| Crystal | Functional | Remark | Result |
|---|---|---|---|
| elementary step CH3C(CH2)N* + * → CH3C(CH)N* + H* on Mo(321) | harmonic transition-state theory on RPBE//rev-vdW-DF2 | - | log10 of the forward rate constant in s⁻¹ (200 °C) 9.7; log10 of the forward rate constant in s⁻¹ (300 °C) 10.4; log10 of the forward rate constant in s⁻¹ (400 °C) 10.9; log10 of the backward rate constant in s⁻¹ (300 °C, per site at unit coverages) 3.1 |
| elementary step RuO2* + * → RuO* + O* on Ru(0001) | harmonic transition-state theory on rev-vdW-DF2 | this method missed its lab check on barriers | log10 of the forward rate constant in s⁻¹ (200 °C) 10.8; log10 of the forward rate constant in s⁻¹ (300 °C) 11.2; log10 of the forward rate constant in s⁻¹ (400 °C) 11.4; log10 of the backward rate constant in s⁻¹ (300 °C, per site at unit coverages) 6.9; log10 of the reaction probability per collision from the gas (300 °C) 0.0 |